GaAl3BP5 (R3m) (-1% biaxial strain in the (10-10) plane) was studied in DFT-PBEsol, where its m$_{e}$* equals 0.22 m₀.
Cu2AuInTiSe4 (P-42m) was studied in AK13 (remark: doubtful), where its m$_{e}$* equals 1.82 m₀.
trigonal silver fulminate (AgNCO) was studied in rev-vdW-DF2, where its m$_{e}$* equals 1.64 m₀.
Within DFT (LDA), CdGeI$_{4}$ (C2/m) (remark: doubtful) is found to have a m$_{e}$* of 0.31 m₀.
Within optB86b-vdW, TiCaAs$_{2}$O$_{8}$ (P$\bar{3}$) (remark: doubtful) is found to have a m$_{e}$* of 1.55 m₀.
C$_{11}$H$_{20}$N$_{2}$Se$_{3}$ (P1) was studied in optPBE-vdW (remark: doubtful), where its m$_{e}$* equals 3.74 m₀.
Within HSE06+D3, carbon dioxide-III (Cmce) (pressurized to 6 GPa) is found to have a m$_{e}$* of 1.15 m₀.
Within DFT-PBEsol, PbRb$_{2}$Sb$_{2}$ (Ibam) (remark: doubtful: the gap is so narrow that the bands may be inverted) is found to have a m$_{e}$* of 1.06 m₀.